At the perturbation theory (r²SCAN) level, tetragonal Sc2In8O11 (space group I4/m, #87) (temperature: 900, bands: hse06, carriers: electrons, doping: 19) shows an electronic relative permittivity εel provided to AMSET of 4.6.

At the r2SCAN level, cubic Ca3FeSb (space group Pm-3m, #221) shows a shear modulus μ of 18 GPa and a Young's modulus (Y) of 45 GPa.

At the r2SCAN level, tetragonal Ge31Si (space group P-42m, #111) shows a calculated electronic band gap of 0.4 eV.

At the the Boltzmann equation for a metal (r²SCAN, scaled by Ziman's formula, with PBEsol's spin-orbit correction) level, tetragonal ScGeSb (space group P4/nmm, #129) (spin-orbit: if heavy) shows a phonon-limited resistivity at 77 K from the Ziman formula (r2SCAN, including any spin-orbit correction) of 6.51 μΩ·cm.

At the r2SCAN level, tetragonal AlBN2 (space group I-42d, #122) shows a shear modulus μ of 191 GPa and a Young's modulus (Y) of 466 GPa.

At the r²SCAN+rVV10 level, orthorhombic Cs3VTe3Se (space group Pnma, #62) shows a calculated electronic band gap of 1.2 eV.

According to HSE06+D3, trigonal Al2CS (space group P-3m1, #164) has a formation energy from the elements of -0.7 eV/atom.

At the r2SCAN level, monoclinic In3O3F2 (space group C2/m, #12) (gap: G0W0, wavelength: 589, thickness: 500) shows a calculated Kane energy EP of the lowest direct interband transition of 0.95 eV.

At the HSE06 level, CuBe2AlTe4 (space group I-4) shows a calculated Eg^dir of 2.41 eV and a calculated energy gap including spin-orbit interaction of 2.14 eV.

At the r2SCAN level, GdAlO3 perovskite (space group Pnma) (temperature: 300) (remark: without scattering by spins) shows a max. principal κL (300 K, BTE, r2SCAN) of 11.19 W/mK, a direction-averaged phonon thermal conductivity of the isotopically pure crystal at 300 K from the Boltzmann transport equation with r2SCAN of 10.27 W/mK, a lattice contribution to the thermal conductivity along a at 300 K (Boltzmann transport, r2SCAN functional) of 11.19 W/mK, a lattice contribution to the thermal conductivity along b at 300 K (Boltzmann transport, r2SCAN meta-GGA) of 8.97 W/mK and a c-axis lattice thermal conductivity at 300 K from the Boltzmann transport equation with r2SCAN of 10.35 W/mK.

As measured, ZnO (P63mc) has a thermal conductivity of 60 W/(m K) (wurtzite, 300 K). At the Boltzmann equation in r²SCAN level, wurtzite ZnO (space group P63mc) shows a Wigner coherence term as a fraction of the total lattice thermal conductivity at 300 K (r2SCAN, Boltzmann transport) of 0.19 %, a ratio of the largest to the smallest principal lattice thermal conductivity at 300 K calculated with r2SCAN of 1.1, a κ_lat along the lowest-conductivity axis (T = 300 K, r²SCAN) of 46.57 W/mK, a mean fractional phonon linewidth ⟨Γ/ω⟩ at T = 300 K from r²SCAN of 0.8 % and an average κL at 300 K (BTE, r2SCAN) of 48.80 W/mK.

According to HSE06+D3, SnSb2Se (space group R3m) has a formation energy from the elements of -0.2 eV/atom.

According to Boltzmann equation in the hybrid HSE06, HgGa2SiP4 (space group Pmn21) (temperature: 300, grain: 50) has a direction-averaged lattice thermal conductivity κ_lat at 300 K from the HSE06 phonon BTE of 12.01 W/mK, a lattice contribution to the thermal conductivity at 300 K, minimized over direction (Boltzmann equation, HSE06 hybrid functional) of 10.17 W/mK, a κL,max/κL,min at 300 K (HSE06, BTE) of 1.33, an average phonon linewidth-to-frequency ratio at 300 K from the Boltzmann transport equation with HSE06 of 0.69 %, a relative coherence contribution to the lattice thermal conductivity at 300 K (BTE, HSE06) of 0.62 % and an isotropically averaged κph for 50 nm grains at 300 K at the HSE06 level of 2.9 W/mK.

At the r2SCAN level, tetragonal CaGaN (space group P4/nmm, #129) shows a ρ(300 K) for 8 nm × 8 nm wire from r2SCAN of 21.1 μΩ·cm.

According to PBEsol, tetragonal Ta3Au4Cd3 (space group P4/mmm, #123) has a V/N of 18 Å^3/atom.

At the vdW-DF-cx level, orthorhombic GaSe (space group Pnnm, #58) shows a net spin moment of 0.0 μ_B/atom.